DFT results

With PBE+D3(BJ), we obtain for neutral interstitial O in MgCdZn4O6 [Cm] (24 atoms per supercell, pure elements as reference) (remark: doubtful: it includes the strain energy of another functional's geometry) a formation energy of 1.68 eV.
Calculations on the (110) surface of BaSrPt2Sb6 [Amm2] (5.3 Å film) with PBE yield a mean distance to the nearest neighbour of 2.800 Å, a distance between the film's outermost nuclei of 3.795 Å and a shortest distance between two atoms of 2.607 Å.
With r2SCAN+D3(BJ), we obtain for a sheet of ZrSeTe [P3m1] (2 layers) a cleavage energy of 0.37 J/m2.
Calculations on the (11-20) surface of Ge2SiC [P3m1] (8.7 Å film) with PBEsol yield a surface energy of 0.44 J/m2.
With SevenNet-0 (machine-learned potential), we obtain for WCrSi4 [Cmmm] a volume of 12.8 Å³/atom.
With PBEsol, we obtain for a Ga substitutional on Hg in KHgAs [P63/mmc] (1-in-8 replacement) (remark: doubtful: the moment doesn't fit the electron count, so bands are partly filled on this k-mesh) a theoretical gap between filled and empty levels of 0.000 eV.
With revPBE, we obtain for an Al substitutional on Fe in LaFe4P12 [Im-3] (Al doping level: 12.5%) (remark: doubtful) a density of states within about 0.4 eV of the Fermi level of 0.154 states/eV per atom.
Calculations on NbSn2Se6 [C2/m] with PET-OMat-S (machine-learned potential) (remark: doubtful: it includes the strain energy of another functional's geometry) yield a formation energy of -0.43 eV/atom.